DFT results

- EtOH adsorbed on bare rutile GeO2(110), undissociated, 0.93 molecules/nm²: ωB97M-V//r2SCAN+rVV10 (remark: depends on the slab's thickness) adsorbate binding energy E_b (more negative = stronger binding) -1.89 eV
- sinoite (Si₂N₂O), carbon–oxygen defect pair (CN–ON), charge +1, spin 1/2, about C1 symmetry, nucleus: O with 2 Si at 1.61 to 1.63 Å, 2.76 Å from the atom with the most spin: DD-PBE0 on HSE06 geometries isotropic ¹⁷O HFCC -18.1 MHz, anisotropic ¹⁷O hyperfine coupling constant b (A∥ = a + 2b) -3.15 MHz, e²qQ/h for ¹⁷O -5.22 MHz, site spin magnetisation (Voronoi-cell integration) 0.020 electrons
- Al diffusion along the Σ13 (431)[-111] symmetric tilt grain boundary in fcc Cu: r2SCAN (remark: this method missed its lab check; may depend on the cell's width) minimum activation energy over directions, referenced to bulk diffusion -0.47 eV, ΔQ + E_seg for the direction of lowest activation energy, with ΔQ = Q_gb − Q_bulk -0.65 eV
- TaP in I41md, free-standing 0.57 nm thick (001) film, 4 atomic layers, unlike faces with the top one Ta-terminated, with 9 H atoms/nm² adsorbed in an ordered layer on the top face: RPBE on rescaled r2SCAN geometries (remark: the relaxation wasn't fully converged; functionals differ widely on its moments; another spin state competes) density of states at the Fermi energy per conductor atom 0.891 states/(eV atom)
- hexagonal La2O3 in P-3m1, Y on La's site, charge +1, spin 1/2, about C1 symmetry, nucleus: O with 1 Y at 2.26 Å and 3 La at 2.38 to 2.49 Å, 3.01 Å from the atom with the most spin: HSE06 principal component of A(¹⁷O) with the smallest absolute value 1.68 MHz, ¹⁷O HFC principal value A_ii (second largest in magnitude) 1.76 MHz, largest-magnitude principal value of the ¹⁷O hyperfine tensor -15.2 MHz, core correction A_1c to the ¹⁷O Fermi-contact hyperfine coupling 4.71 MHz
- aqueous oxidation of the Si-H bond of Si(OH)-H on an edge of a ten-atom cage cut from silicon and capped with H, as on a (100) face (a cluster model of silicon) by ClO⁻, stepwise oxidative pathway, 1 M etchant, 3 added explicit waters: ωB97M-V/SMD//B3LYP-D4 (remark: this method missed its lab check; only the oxidant's O transfer was searched, and its Cl transfer may be much faster) ΔG‡ component at 25 °C from the electronic energy in vacuum -71.5 kJ/mol, continuum solvation contribution to ΔG‡ at 25 °C 76.4 kJ/mol, ZPE correction to the activation free energy at 25 °C 3.2 kJ/mol, thermal enthalpy term in the activation free energy at 25 °C 1.3 kJ/mol, −TΔS‡ at 25 °C 56.0 kJ/mol
- surface reaction MoO₂I₂_ads → MoO₂I_ads + I_ads on single-crystal Mo(111): harmonic transition-state theory on optB88-vdW//rev-vdW-DF2 (remark: the same calculation in rev-vdW-DF2 missed its lab check on barriers; it probably has a faster way to split) common logarithm of the reaction probability per molecule striking the surface from the gas at 300 °C 0.0
- 4H-SiC in P63mc, O on C's site next to Ti on Si's site, in its lowest form at each charge: HSE06 (remark: not checked against measurements) hydrostatic strain-induced shift in formation energy for charge state q = +1 at ΔV/V = -1.5%, with E_F at the valence band maximum 85 meV, hydrostatic strain-induced shift in formation energy for charge state q = +1 at ΔV/V = +1.5%, with E_F at the valence band maximum -85 meV, strain-induced shift in formation energy under -2% in-plane biaxial strain on (001), q = +1, E_F = E_VBM 430 meV, strain-induced shift in formation energy under +2% in-plane biaxial strain on (001), q = +1, E_F = E_VBM -287 meV, formation enthalpy change of the defect in charge state +1 with uniaxial loading along [100] to -1% strain, preferred orientation, Fermi energy at the valence-band edge 107 meV, formation enthalpy change of the defect in charge state +1 with uniaxial loading along [100] to +1% strain, preferred orientation, Fermi energy at the valence-band edge -54 meV